DFT results

MgTiB2O6 (R-3), temperature: 300 / Boltzmann equation in PET-MAD, on a structure that the potential relaxed and DFT didn't / share of the lattice thermal conductivity that is tunnelling between modes at 300 K by the Boltzmann equation in a learned potential: 3.89 % / share of the heat-carrying phonons' scattering that is by four-phonon collisions at 300 K by the Boltzmann equation in a learned potential: 5.6 % / free path beyond which half of the heat is carried at 300 K by the Boltzmann equation in a learned potential: 20.0 nm / lattice thermal conductivity along a at 300 K by the Boltzmann equation in a learned potential: 12.21 W/(m K) / lattice thermal conductivity along b at 300 K by the Boltzmann equation in a learned potential: 12.21 W/(m K) / lattice thermal conductivity along c at 300 K by the Boltzmann equation in a learned potential: 8.42 W/(m K)